DFT results

r2SCAN meta-GGA gives cubic NaFeAlH<sub>6</sub> in F-43m a theoretical gravimetric H<sub>2</sub> release capacity of 5.41 %.

r2SCAN meta-GGA gives tetragonal KMgAlH<sub>6</sub> in I4/mmm (species: H2, start: crystal) a theoretical gravimetric H<sub>2</sub> release capacity of 6.27 %.

r2SCAN meta-GGA gives tetragonal Ni<sub>9</sub>H in I4/mmm (species: H2, start: crystal) a theoretical gravimetric H<sub>2</sub> release capacity of 0.19 %.

r2SCAN meta-GGA predicts that orthorhombic NaZnH<sub>3</sub> in Pbcm has a theoretical gravimetric H<sub>2</sub> release capacity of 3.31 %.